DD-r2SCAN gives a C-on-O substitution in alpha-Al₂O₃ (R3̄c, no. 167) (total spin moment of 0 μB in the +2 charge state and 1 μB in the +1 charge state) (remark: it has rearranged away from the named sites; a lower electronic state was found; one charge is never the lowest (negative U); such barriers missed their lab check, and real ones can be far lower) a ΔEb for hole capture, q = +1 (classical, from potential energy curves along the configuration coordinate) of 0.58 eV. HISS predicts that a pair made of a Cr interstitial defect and a substitutional Au dopant in Si (total spin moment of 2 μB in the +1 charge state and 3 μB in the 0 charge state) (remark: may be a broken-symmetry spin state; from an extrapolated curve; such barriers missed their lab check, and real ones can be far lower) has a classical barrier to electron trapping by the defect in charge state +1, from configuration-coordinate curves of 2.47 eV and a ΔEb for hole capture, q = 0 (classical, from potential energy curves along the configuration coordinate) of 0.22 eV. HISS gives an As-on-O substitution in bixbyite In₂O₃ (Ia3̄, no. 206) (total spin moment of 1 μB in the +4 charge state and 0 μB in the +3 charge state) (remark: it has rearranged away from the named sites; one charge is never the lowest (negative U); from an extrapolated curve; such barriers missed their lab check, and real ones can be far lower) a classical barrier to electron trapping by the defect in charge state +4, from configuration-coordinate curves of 0.06 eV. HISS predicts that an Al-on-Zr substitution in ordered Hf₀.₅Zr₀.₅O₂ (Pc, no. 7) (total spin moment of 2 μB in the +1 charge state and 1 μB in the 0 charge state) (remark: the same atoms are lower as another defect; the host also self-traps holes; such barriers missed their lab check, and real ones can be far lower) has a ΔEb for hole capture, q = 0 (classical, from potential energy curves along the configuration coordinate) of 0.02 eV and an Eb (Marcus), hole capture, q = 0 of 0.02 eV. DFT-r2SCAN predicts that a C interstitial defect in monoclinic ZrO₂ (total spin moment of 1 μB in the +1 charge state and 0 μB in the 0 charge state) (remark: one charge is never the lowest (negative U); such barriers missed their lab check, and real ones can be far lower) has a classical barrier to electron trapping by the defect in charge state +1, from configuration-coordinate curves of 0.00 eV and a Marcus activation energy for electron capture by the defect in charge state +1 of 0.00 eV. DD-r2SCAN gives a Na-on-Ga substitution in β-Ga₂O₃ (C2/m, no. 12) (Ga sublattice position coordinated by 6 O atoms, mean separation 2.00 Å, total spin magnetization 1 μB (charge state -1), 0 μB (charge state -2)) (remark: such barriers missed their lab check, and real ones can be far lower) a classical barrier to electron trapping by the defect in charge state -1, from configuration-coordinate curves of 0.62 eV and a Marcus activation energy for electron capture by the defect in charge state -1 of 0.72 eV. DD-r2SCAN gives a Hg-on-Ti substitution in tetragonal TiSrO₃ (total spin moment of 0 μB in the +2 charge state and 1 μB in the +1 charge state) (remark: one charge is never the lowest (negative U); depends on the cell's size; may include a distortion of the host itself; from an extrapolated curve; such barriers missed their lab check, and real ones can be far lower) a classical barrier to electron trapping by the defect in charge state +2, from configuration-coordinate curves of 0.27 eV. DFT-HSE06 gives a pair made of a H interstitial defect and a Ca-on-Hf substitution in m-HfO₂ (total spin moment of 1 μB in the 0 charge state and 0 μB in the -1 charge state) (remark: one charge is never the lowest (negative U); the host also self-traps holes; from an extrapolated curve; such barriers missed their lab check, and real ones can be far lower) a ΔEb for hole capture, q = -1 (classical, from potential energy curves along the configuration coordinate) of 0.07 eV and an Eb (Marcus), hole capture, q = -1 of 0.09 eV.